First-principles data

transition-state structure for B diffusing into the W(100) slab, 1.2 B atoms/nm², between its most stable site up to 2.15 Å deep and that 2.15 to 4.3 Å deep
functional: rev-vdW-DF2
z(B) − z(top atoms of clean surface): -3.84 angstrom
B–W nearest-neighbour distance: 2.04 angstrom
QTAIM charge of B: -0.80 e

transition-state structure for B diffusing into the Rh(100) slab, 1.7 B atoms/nm², between its most stable site on the surface and that up to 2.15 Å deep
functional: rev-vdW-DF2
z(B) − z(top atoms of clean surface): -0.38 angstrom
B–Rh nearest-neighbour distance: 1.91 angstrom
QTAIM charge of B: 0.40 e